Computed values

We ran r²SCAN on YCrMoN₄ (Cmcm) and found that its E_f is -0.80 eV/atom.

We ran r²SCAN on SrIn2RuO6 (P-3m1) and found that its V/N is 12.1 A^3/atom.

When a Th₄Ir₇Cu(101̄1) slab (R3̄m) is calculated with r²SCAN (remark: perhaps lowered by a distortion), the γ_surf is 1.80 J/m2.

When MnScTiO5 (P-1) is calculated with r2SCAN+U, the density ρ is 4.22 g/cc and the energy relative to competing phases is 44 meV per atom.